Formula  System  Functional  Remark  Formation energy (against Ru(s), CH4(g), H2O(g) and H2(g)) [eV]
Ru(C5H7O2)(CO) adsorbed on ruthenium (10-11)  acac: acetylacetonate  optB88-vdW//rev-vdW-DF2  the same calculation in rev-vdW-DF2 missed its lab check  4.46